HISS predicts that the point defect Li_Nb in A15 Nb3Ge in Pm-3n, cubic (1 in 24) has an electronic DOS in a window of about ±0.4 eV centered on the Fermi energy of 0.654 states/eV per atom.

SCAN+rVV10 gives W3ZrS6Te2 in Imm2 an electronic DOS in a window of about ±0.4 eV centered on the Fermi energy of 0.367 states/eV per atom.